formula; symmetry; case; method; remark; result
ordered Al₀.₅Ga₀.₅SbN₂; I4̄; -; WC; -; density of states N(E) averaged over approximately EF ± 0.2 eV 0.293 states/eV per atom
CoNi4Cu3; P2/m; -; HLE17; -; "density of states N(E) averaged over approximately EF ± 0.2 eV 0.743 states/eV per atom; spin polarization near the Fermi level -60.96 %; max. atomic spin moment ms 1.840 μB"
A15 V3Ge; Pm-3n; +2.25% shear strain between [001] and [110]; LDA; -; "density of states N(E) averaged over approximately EF ± 0.2 eV 1.532 states/eV per atom; E_strain 0.870 meV/atom; shearing stress (τ) 1.415 GPa"
hexagonal ε-NbN; -; at 6 GPa; HSE06; -; density of states N(E) averaged over approximately EF ± 0.2 eV 0.384 states/eV per atom
Mo₂Au; I4/mmm; at 10 GPa; LAK; -; "density of states N(E) averaged over approximately EF ± 0.2 eV 0.623 states/eV per atom; average vF 5.989 10⁵ m/s"
KIn₂TiCl₆; R3; -; PBEsol+SOC; -; "density of states N(E) averaged over approximately EF ± 0.2 eV 0.694 states/eV per atom; max. atomic spin moment ms 0.870 μB; maximum on-site orbital magnetic moment (absolute value) 0.053 μB"
Fe₅Pb; P3̄m1; no spin; WC; -; density of states N(E) averaged over approximately EF ± 0.2 eV 1.906 states/eV per atom
PdAuAl₂; P3̄m1; -; PBEsol; -; "density of states N(E) averaged over approximately EF ± 0.2 eV 0.447 states/eV per atom; average vF 8.183 10⁵ m/s"
NiAs-type NbS; -; at 2.5 GPa; PBEsol; -; "density of states N(E) averaged over approximately EF ± 0.2 eV 0.652 states/eV per atom; average vF 5.269 10⁵ m/s"
AlScPt₂Ga₂; P3̄m1; -; LDA; -; density of states N(E) averaged over approximately EF ± 0.2 eV 0.415 states/eV per atom
VS₂; P3̄m1; on the lattice of SeS2; LDA+SOC; -; "density of states N(E) averaged over approximately EF ± 0.2 eV 0.843 states/eV per atom; max. atomic spin moment ms 1.088 μB; maximum on-site orbital magnetic moment (absolute value) 0.014 μB"
AuCuIn₂Bi₄; P3m1; +1% biaxial strain in the (0001) plane; PBEsol; -; "density of states N(E) averaged over approximately EF ± 0.2 eV 0.506 states/eV per atom; E_strain 0.953 meV/atom; average of the two in-plane principal stresses (tension taken as positive) 0.603 GPa"
CrRh₃; Pm3̄m; +2.4% uniaxial strain along [111]; r2SCAN; -; "density of states N(E) averaged over approximately EF ± 0.2 eV 1.019 states/eV per atom; average vF 4.925 10⁵ m/s; spin polarization near the Fermi level 23.84 %; max. atomic spin moment ms 2.950 μB; E_strain 9.888 meV/atom; axial stress under uniaxial loading (tensile positive) 9.564 GPa"
Pt2PdNi3; P3m1; -; rMS-RPBEl; -; "density of states N(E) averaged over approximately EF ± 0.2 eV 0.872 states/eV per atom; spin polarization near the Fermi level -57.21 %; max. atomic spin moment ms 1.067 μB"
Y₂TaP₃O; Immm; -; LDA; -; density of states N(E) averaged over approximately EF ± 0.2 eV 0.140 states/eV per atom
Rh₅Cu₂; Immm; +2.4% uniaxial strain along [001], other dimensions held; r2SCAN; doubtful: the average over energy may be far from the value at the Fermi level itself, and can even change the other way; density of states N(E) averaged over approximately EF ± 0.2 eV 1.285 states/eV per atom